compound, symmetry, case, functional, remark, result
AlAs, "F-43m, #216", "primary Al recoil, struck atom bonded to 4 As, 11.9 eV transferred, single event, 144 atoms per cell, 0 K, initial momentum ~3° off [110] and 38° off the direction to a bonded atom, Al lying 4.0 Å downrange at a lateral offset of 0.2 Å", r2SCAN molecular dynamics, -, distance between the recoiling atom and its original site 407.79 fs into the recoil 4.74 Å; distance between the recoiling atom and its original site 607.45 fs into the recoil 4.91 Å
aqueous [Ga(C6H8N3O2)(H2O)3]²⁺, -, "octahedral, singlet, ligand bound by 1 amine N, 1 carboxyl O and 1 ring N, protonated at ring N; ligand, in any protonation state: L-histidinate", ωB97M-V/SMD//B3LYP-D4 with 12 explicit outer waters, -, total charge on the outer waters from IAO population analysis 0.46 e
beta-Ga2O3, -, "interstitial oxygen paired with hafnium replacing gallium, ground-state structure at each charge state q", r2SCAN, not checked against measurements, charge-state transition level (+/-) referenced to the VBM 1.53 eV; pressure coefficient of the energy separation from the VBM up to the (+1/-1) level 13 meV/GPa; pressure coefficient of the energy separation from the (+1/-1) level up to the CBM 32 meV/GPa
clean Ru(0001) surface, -, "C atom (bonded to 2 H, C and Si) of intact adsorbed Si(nPr)(OMe)3, adsorbate coverage of 0.63 per nm²", RPBE ΔSCF on r2SCAN+rVV10 geometries, not checked against measurements, "core-level C 1s binding-energy shift (relative to C bonded to 2 H, C and Si in gaseous Si(nPr)(OMe)3, after adding the adsorbate-free surface's work function) -0.55 eV"
interstitial H near the Al2O3/In0.5Ga0.5As(110) interface, -, "0.3 Å into the amorphous Al2O3 from interface 2, the lower (110) face of In0.5Ga0.5As against Al2O3, bonded to 1 As at charge +1, bonded to 1 As at charge -1", TASK, one site in one model; the same calculation in HSE06 missed its lab check, "Et − Ev (+1/0), In0.5Ga0.5As 0.39 eV"
MeCp-precovered Rh(111) (1.9 ligands/nm²) with adsorbed O3, -, surface cell area 1.57 nm², RPBE//rev-vdW-DF2, the same calculation in rev-vdW-DF2 missed its lab check on clean surfaces; an adsorbed state may be short-lived; it may split as it lands, adsorption energy E_ads (negative = bound) -1.88 eV
gas-phase oxidative addition Rh(EtCp)(CO) + SiH2Cl2 → RhH(SiHCl2)(EtCp)(CO), -, -, PW6B95-D3(BJ)//ωB97X-D3(BJ), the same calculation in ωB97M-V missed its lab check on transition metals' reaction enthalpies, 298 K reaction enthalpy -220.8 kJ mol⁻¹
clean m-HfO2(-111), -, "F atom (in F4W; bonded to W; F-W 1.85 Å) of the adsorbed product of the step WF5* → WF4* + F* (earlier: WF6 dissociates at its bond to F), adsorbate coverage of 0.76 per nm²", r2SCAN ΔSCF on r2SCAN+rVV10 geometries, "not checked against measurements; the product may have lower forms; less sure, as electrons probably drifted into a level that the hole pulls down", "F 1s core-level shift (CLS) from the line of F bound to W in gas-phase WF6 -2.74 eV; F 1s core-level shift minus its initial-state part, relative to F bonded to W in gas-phase WF6 -1.19 eV"
clean α-Al2O3(1-102) surface, -, "etch step CHF3(g) → CHF2 (on 1 Al and 1 O) + F (on 1 Al) (CHF3 breaking its C-F bond), 1.22 nm² surface cell", transition-state theory on RPBE//r2SCAN+rVV10, not checked against measurements, "log10 reaction rate (s⁻¹ per free site, from gas, 1 Torr, 25 °C) -23.9; log10 reaction rate (s⁻¹ per free site, from gas, 1 Torr, 250 °C) -13.2; log10 reaction rate (s⁻¹ per free site, from gas, 1 Torr, 600 °C) -7.3"
an extra In atom in amorphous Zn2SiO4, -, "charge +3, mean over cells", r2SCAN, a learned potential made the glass, Bader charge of In at the migration saddle point 1.99 e; N↑ − N↓ at the saddle point of migration 0.0 μ_B; closest-atom distance from In in the transition-state configuration for migration 2.00 Å; deformation energy of the glass at the diffusion transition state 7.42 eV
V_Ga near the interface of pseudomorphic Al0.5Ga0.5N on GaN(0001), -, "depth 1.0 Å in GaN, interface 1, Ga-polar (0001) surface of GaN facing Al0.5Ga0.5N, 4 N first neighbours, Fermi level at GaN VBM, relative to α-Ga", HISS, one site in one model; a hybrid's energy for a metal is a doubtful reference; not checked against measurements, "ΔEf, charge state 0 7.94 eV; ΔEf, charge state -1 9.72 eV; ΔEf, charge state -2 12.00 eV; ΔEf, charge state -3 14.71 eV"
m-O2Zr, -, "rhodium replacing zirconium, charge +2, spin 3/2, about C1 symmetry, nucleus: O with 4 Zr at 2.16 to 2.32 Å, 4.81 Å from the atom with the most spin", HSE06, "a lower, rearranged state exists", p-orbital spin population in the atom's PAW sphere 0.021 electrons
amorphous In-Zn oxide (In:Zn = 2:1), -, "O atom (bonded to 3 In and 1 Zn; 3.63 Å from the defect) at an O vacancy (charge 0; the missing O was bonded to 3 In and 1 Zn; nearest metals In at 1.7 Å, In at 2.2 Å, Zn at 2.3 Å, In at 2.7 Å and Zn at 3.4 Å)", LAK on r2SCAN geometries, such values missed their lab check; a learned potential made the glass; it may ionize in a larger cell, ¹⁷O QCC (C_Q) 3.49 MHz
bare AlN(10-10), -, "C atom (in C4H12NSi; bonded to 3 H and N; one of 2 alike) of reacted SiMe2(NMe2)2 (split into C4H12NSi (on Al and N) and C2H6N (on Al)), coverage 1.08 per nm²", r2SCAN ΔSCF on r2SCAN+rVV10 geometries, not checked against measurements; other products may be lower, ΔBE(C 1s) relative to C bonded to 3 H and 1 N in Me2Si(NMe2)2(g) -0.03 eV
a shorted capacitor of polar (Pca21) Hf0.5Zr0.5O2 (001) between Si-ended CoSi2(001) electrodes, -, "8 cation planes thick, ordered alloy, fluorite-type CoSi2 strained to fit the film, abrupt single-domain model, polarization counted from cubic fluorite, with 1 O added for each outermost cation at its top interface, polarized away from the top interface", LDA on r2SCAN+rVV10 geometries, the same calculation in HSE06 missed its lab check; the electrode is strained by up to 5.1%, electron barrier height for polarization directed away from the interface 1.14 eV; EC − EF at the interface that the polarisation points towards 1.20 eV; hole Schottky barrier height with polarization pointing away from the interface 2.83 eV; p-type Schottky barrier with polarisation pointing towards the interface 2.77 eV
"CH2CO(a) → CH2(a) + CO(a), RuAl(110), Al/Ru termination", -, -, rev-vdW-DF2, this method missed its lab check; the saddle is mainly another motion than the bond's breaking, activation barrier relative to the adsorbed reactant 0.64 eV; transition-state energy relative to the gas-phase reactant -1.49 eV
Si2Ti, "Cmcm, #63", "suspended (001)-oriented film, 1.07 nm in thickness,, number of atomic layers: 6, T: 300 K, transport axis: [100]", RPBE on rescaled r2SCAN geometries, not checked against measurements, ballistic conductance per unit width G/W 5.57 G₀/nm; Sharvin conductance per unit cross section GSh/A 0.399 ×10¹⁵ S/m²; ballistic conductance per unit area relative to bulk 1.12; CRTA conductivity divided by the bulk value at identical τ 1.06
single S adatom on the Mo(100) surface, -, -, PBEsol, the same calculation in r2SCAN+rVV10 missed its lab check on barriers, adatom migration barrier for hopping in the most favourable direction 1.090 eV
amorphous indium zinc oxide with an atomic In:Zn ratio of 1:3, -, "O atom (bonded to 2 In and 2 Zn; 2.89 Å from the defect) at an O vacancy holding one H (charge +1; as H on metal; the missing O was bonded to 1 In and 3 Zn; nearest metals Zn at 1.7 Å, Zn at 2.2 Å, In at 2.2 Å, Zn at 2.5 Å and Zn at 3.2 Å)", r2SCAN, "not checked against measurements; a learned potential made the glass; without the cell's charged background, about 0.2 eV higher per unit of positive charge; with the core hole its sign may differ", "O 1s binding energy shift in the initial-state approximation, relative to the O mean in the pristine film 0.04 eV; initial-state O 1s core-level binding energy shift relative to the same atom in the defect-free structure 0.13 eV"
amorphous indium zinc oxide with an atomic In:Zn ratio of 1:1, -, "O atom (bonded to 1 In and 2 Zn; 3.98 Å from the defect) at an O vacancy (charge +2; the missing O was bonded to 1 In and 2 Zn; nearest metals Zn at 2.0 Å, In at 2.1 Å, Zn at 2.4 Å, Zn at 3.4 Å and Zn at 3.4 Å)", HSE06 on r2SCAN geometries, such values missed their lab check; a learned potential made the glass; includes a lasting rearrangement of the glass, ¹⁷O QCC (C_Q) 5.56 MHz
"amorphous multicomponent oxide with In, Ga and Zn cations in a mole ratio of 1:1:4", -, "O atom (bonded to 1 Ga and 3 Zn; 3.22 Å from the defect) at interstitial H (charge -1; as a hydroxyl; nearest metals Zn at 2.3 Å, Zn at 2.5 Å, Zn at 2.5 Å, Zn at 2.6 Å and Ga at 2.9 Å)", LAK on r2SCAN geometries, "such values missed their lab check; a learned potential made the glass; it may ionize in a larger cell; metals trap two of the electrons, and in HSE06 such forms are almost never as stable as charge +1; includes a lasting rearrangement of the glass", ¹⁷O QCC (C_Q) -1.69 MHz
rock-salt MgO, -, "carbon replacing oxygen, total magnetization (μB): 2 for q = +2, 3 for q = +1", DD-r2SCAN, one charge is never the lowest (negative U); such values missed their lab check, "photon energy of vertical emission on electron capture at charge +2, if radiative 1.25 eV; vertical valence-band-to-defect transition energy, initial charge +2 7.37 eV"
a-SiO2 (4.1 OH/nm²), -, "band of the bend of OH bonded to Mo and Si (one mode per cell) at the reacting site before the step O-H* + O-MoOCl3* → (O)2MoOCl2* + HCl (earlier: MoOCl4 binds at O-H and loses Cl as HCl), cell area 1.5 nm²", PBEsol, "not checked against measurements; one small patch, and a learned potential made the glass", absolute IR intensity A per cell (E-field perpendicular to the surface) 32 km/mol
Ir(cyclo[C(CH2CH2)CHCHCHCH]) adsorbed on Ir(100), -, -, rev-vdW-DF2, "an adsorbate's ring lies on the surface, and has nearly left its metal", adsorbate net charge from Bader charge analysis -0.21 e; Δφ on adsorption at 1.19 nm² per adsorbate -1.22 eV; highest adsorbate normal-mode frequency (harmonic approximation) 3090 cm^-1